| Formula | Symmetry | Case | Functional | Result |
|---|---|---|---|---|
| monoclinic Hg2InLiS2Se2 | C2 | m/n superlattice, m = 1, n = 1 | DD-PBE0 | calculated band gap 1.28 eV |
| orthorhombic ordered Ta2.5Nb2.5Mn | Pmmm | m/n superlattice, m = 1, n = 1 | AM05 | calculated band gap 0.00 eV |
| monoclinic ordered Pd2Al1.5Ga1.5 | P2/m | m/n superlattice, m = 1, n = 1 | PET-OMat-S (machine-learned potential) | shear modulus (Hill average) 46.13 GPa; Young's modulus (Hill average) 121.8 GPa; Poisson's ratio (Hill average) 0.321; longitudinal speed of sound in a polycrystal 4.935 km/s; transverse speed of sound in a polycrystal 2.535 km/s; elastic Debye temperature 331.6 K |
| tetragonal Ni2Si2Y | P4/nmm | - | r²SCAN | density of states within about 0.4 eV of the Fermi level 0.488 states/eV per atom |